{"compound": "hydroxylated m-ZrO2(-111) slab carrying 4.5 bridging OH per nm²", "system": "reaction [C5H13O2Si]* + HfCl4 → Cl* + [C5H13O2Si]HfCl3* at a full inhibitor layer of trimethoxy(propyl)silane (bound by Si(nPr)(OMe)3 + H* → SiC5H13O2* + CH4O; 2.3 per nm²), less one molecule per cell,, simulation cell cross-section 1.33 nm²", "method": "r2SCAN+rVV10", "Bader atomic charge of the Zr atom taking part in the reaction, at the transition state [e]": 2.70, "Bader atomic charge of the O atom taking part in the reaction, at the transition state [e]": -1.38, "Bader atomic charge of the Hf atom taking part in the reaction, at the transition state [e]": 2.56, "Bader atomic charge of the Cl atom taking part in the reaction, at the transition state [e]": -0.66}
{"compound": "β-phase ZrF4(100) with a single added ZrF4 unit", "system": "ligand transfer F* + SiHCl(CH3)2 → Cl* + SiHF(CH3)2, which hands Cl to the added Zr atom (originally bonded to 6 F), 1.54 nm^2 surface supercell", "method": "r2SCAN+rVV10", "qTS(Zr) of the reacting atom (Bader) [e]": 2.83, "qTS(F) of the reacting atom (Bader) [e]": -0.80, "qTS(Si) of the reacting atom (Bader) [e]": 2.90, "qTS(Cl) of the reacting atom (Bader) [e]": -0.65}